Simulation summary

hybrid DFT (HSE06) gives MnNiV2O7 (C2) (remark: not the ground state; doubtful: it relaxed to a cell whose proportions differ from the given one's by over 8%) a net magnetic moment of 0.64 μB per atom. DFT (r2SCAN) predicts that Cu2CrSnS4 (P-42m) has a net magnetic moment of 0.50 μB per atom. HISS gives Ho2O3 (P-3m1) (remark: not the ground state) a net magnetic moment of 1.60 μB per atom. Experimentally, Mn3Ge (D0_22, I4/mmm) has a saturation moment per atom of 0.23 μB (298 K, composition Mn3.4Ge). rev-vdW-DF2 gives cubic Mn3Ge (Pm-3m, no. 221) a net magnetic moment of 1.24 μB per atom. DFT-PBEsol predicts that a (0001)-oriented film of Mn2Ga2Sn (about 15 Å thick (on the ordered crystal's own axes), with Cd for the outermost Ga) has a net magnetic moment of 0.99 μB per atom. DFT-PBEsol predicts that a (100)-oriented monoclinic Fe2Pd8Al surface (C2/m, no. 12) (13.2 Å film) has a net magnetic moment of 0.75 μB per atom. DFT-PBEsol gives a (001)-oriented tetragonal ZrFe4Si2 surface (P4_2/mnm, no. 136) (3.7 Å film) a net magnetic moment of 1.12 μB per atom. PBEsol+SOC gives tetragonal PdFeOTe (P4/nmm, no. 129) a net magnetic moment of 0.78 μB per atom.